## hexagonal YCaB4 in No. 191
DFT-HSE06 results
volume: 12.1 Å³/atom

## FeOsC8O8 in C2/m
r2SCAN+rVV10 results
mean distance from Os to its 4 nearest neighbours: 1.943 Å
mean distance from Fe to its 4 nearest neighbours: 1.790 Å

## rhombohedral Sb in R-3m, +3% biaxial strain in the (10-10) plane, other dimensions held
HSE12s results
computed band gap: 0.00 eV
measured: unstrained Sb (amorphous): band gap = 0.1 eV

## tetragonal GeSi2 in No. 119, -1.2% strain applied along the [001] axis
DFT (LDA) results
energy relative to the unstrained cell: 1.059 meV/atom
uniaxial stress, positive in tension: -1.342 GPa

## monoclinic K3CsFr2Cl6 in No. 12
DFT-r2SCAN results
mean electron effective mass: 0.42 m_e

## cubic Fe4ZrMg in No. 216
DFT-r2SCAN results
lowest optical phonon at the zone centre (negative if imaginary): 124.3 cm⁻¹

## cubic Y4SbAs3 in No. 221
DFT-PBEsol results
bulk modulus: 78 GPa

## orthorhombic CaBa3 in No. 65
r2SCAN+SOC results
remark: doubtful
mean Fermi velocity: 2.429 10⁵ m/s

## Sc2CS in R3m
SevenNet-0 (machine-learned potential) results
shear modulus (Hill average): 69.71 GPa
Young's modulus (Hill average): 173.2 GPa
elastic constant C11: 206.6 GPa
elastic constant C12: 59.73 GPa
elastic constant C13: 52.55 GPa
elastic constant C33: 270.2 GPa

## rhombohedral Ti3WZr2 in No. 166
r2SCAN+rVV10+SOC results
density of states within about 0.2 eV of the Fermi level: 1.605 states/eV per atom

## rhombohedral AuMgSr2 in No. 160
DFT-PBEsol results
elastic constant C13: 12.86 GPa
elastic constant C33: 20.77 GPa
elastic constant C44: 7.93 GPa
Drude plasma energy (mean over directions): 3.778 eV
Drude plasma energy (in the basal plane): 3.884 eV
Drude plasma energy (along c): 3.558 eV

## monoclinic La2MgSiO6 in No. 12
DD-RSH-CAM results
computed smallest direct gap: 6.427 eV